formula & space group & method & result & lab value \\
\hline
ScSi & Amm2, orthorhombic & r2SCAN & ρ_calc 3.16 g/cm^3; energy relative to competing phases 131 meV atom⁻¹; cohesive energy 5.08 eV/atom; density of states at the Fermi level 0.58 per eV per atom & ScSi (CrB type, Cmcm): density 3.36 g/cm³ \\
Ni2MoO6 & P1, triclinic & r2SCAN+U & ρ_calc 4.62 g/cm^3; energy relative to competing phases 45 meV atom⁻¹ & - \\